First-principles data

MS0 run on BaPbW2O6 [Fm-3m] (remark: doubtful: the cell and its end members may not have kept one structure) finished: energy relative to the composition-weighted average of BaWO3 and PbWO3 in their Pm-3m forms = 1.192 meV/atom